With r²SCAN molecular dynamics, we obtain for the recoil ejection of Si(CH3)2 from the surface of amorphous SiO2 grafted with 4.1 Si-CH3 per nm² (kick along the outward normal to the group Si(CH3)2 as a whole, which has 2 Si-O bonds to the surface and whose Si lies 2.64 Å below the highest atom, 1.45 nm² cell at 0 K, one trajectory after a recoil of 15.83 eV, the departing fragment being the kicked atoms with any ligands that hung on them, less any that have broken away) (remark: a learned potential made the glass) an out-of-plane kinetic energy of the departing fragment at 72.18 fs of 3.25 eV, an out-of-plane kinetic energy of the departing fragment at 89.35 fs of 1.97 eV, an out-of-plane kinetic energy of the departing fragment at 116.35 fs of 0.85 eV, an out-of-plane kinetic energy of the departing fragment at 150.71 fs of 0.54 eV, an out-of-plane kinetic energy of the departing fragment at 189.79 fs of 0.39 eV and an out-of-plane kinetic energy of the departing fragment at 233.27 fs of 0.36 eV.
Calculations on the etch step (*Si)2(*SiH)Si• + Cl2(g) → (*Si)2(*SiH)SiCl + Cl(g) (the dangling bond taking Cl from Cl2) on (2×1)-reconstructed Si(100) surface with each dimer atom capped by a single H (1.18 nm² cell) with rev-vdW-DF2//r²SCAN+rVV10 (remark: not checked against measurements; other bonds change too; without the halogen atom's spin-orbit coupling) yield a reaction energy from separated reactants to separated products of -1.45 eV and a relative energy of the adsorbed product state (separated reactants = 0) of -3.33 eV.
With DFT (r2SCAN), we obtain for a Zn atom (bonded to 4 O; 3.39 Å from the defect) at an O vacancy holding one H (charge +1; as H on metal; the missing O was bonded to 2 In and 2 Zn; nearest metals Zn at 2.0 Å, Zn at 2.0 Å, In at 2.2 Å, In at 2.9 Å and Zn at 3.2 Å) in In-Zn-O in the amorphous phase (In:Zn at. ratio 1:5) (remark: such values missed their lab check; a learned potential made the glass) a QCC C_Q for Zn-67 of 20.5 MHz and an EFG asymmetry parameter η of 0.48.
With r²SCAN molecular dynamics, we obtain for one impact of a neutral 50 eV Ar atom on (0001)-oriented beta-Si3N4 with 6.0 NH2 plus 6.0 NH per nm² of surface (incident along the normal, aimed at a point 0.1 Å from the highest Si atom, on a line that passes 0.52 Å from H 0.9 Å above the top and 0.98 Å from N at the top, slab at 0 K) (remark: one trajectory, not a mean) a max. Ar depth relative to the highest host atom (positive below, negative above) of 0.41 Å, a projectile–H distance of closest approach of 1.27 Å, a projectile–N distance of closest approach of 1.79 Å, a projectile–Si distance of closest approach of 1.58 Å, a highest recoil energy among the slab's silicon atoms of 6.38 eV and a highest recoil energy among the slab's nitrogen atoms of 10.00 eV.
Calculations on the reaction CoCp(CO)2 → Co(C5H5)(CO)* + CO (neutral ligand's displacement) on hydroxyl-covered α-Al2O3(0001) surface bearing 15.3 bridging OH groups nm⁻² (1.37 nm² cell) with rev-vdW-DF2//r²SCAN+rVV10 (remark: not checked against measurements) yield an adsorption energy prior to reaction, negative for binding of -0.70 eV, a reaction energy from separated reactants to separated products of 1.16 eV, an energy change from separated reactants to products still adsorbed on the surface of 0.97 eV and a product desorption energy of 0.18 eV.
Calculations on an O atom (bonded to 3 In and 1 Zn; 3.10 Å from the defect) at an O vacancy with one H 2.5 Å away (charge -1; as H on metal; the missing O was bonded to 4 In; the metals nearest to the vacant site are In at 1.6 Å, In at 1.9 Å, In at 2.4 Å, In at 2.6 Å and Zn at 3.6 Å) in In-Zn-O in the amorphous phase (In:Zn at. ratio 2:1) with DFT (r2SCAN) (remark: such values missed their lab check; a learned potential made the glass; it may ionize in a larger cell; metals trap two of the electrons, and in HSE06 such forms are almost never as stable as charge +1) yield a ¹⁷O quadrupolar coupling constant C_Q of 4.57 MHz and an EFG asymmetry parameter η of 0.28.
Calculations on a surface Y atom (bonded to 6 O, and to O of the adsorbate; 1.5 Å below the adsorbate-free surface's top heavy atom) beside reacted acetic acid (split into C2H3O2 (on Y) and H (on O)) on hydroxylated bixbyite Y2O3(111), with 3.1 bridging OH per nm² (coverage 0.52 per nm²) with PBEsol ΔSCF on r²SCAN+rVV10 geometries (remark: its lab check passed, but had no case like this; other products may be lower; less sure for a transition metal in a compound) yield an Y 3d5/2 core-level shift with respect to the substrate line of 0.47 eV.
Calculations on a regular Si-O bond near the interface of amorphous SiO2 on β-Ga2O3(-201) (1.7 Å into the amorphous SiO2 from interface 1, total charge 0, reaction: Si-O + HF → Si-F + H-O) with HISS (remark: one path at one site in one model; the bonds that change differ from those named; an end point may not be fully relaxed; not checked against measurements) yield an energy of the reaction-path end point relative to the neutral site and HF at infinite separation of -1.05 eV.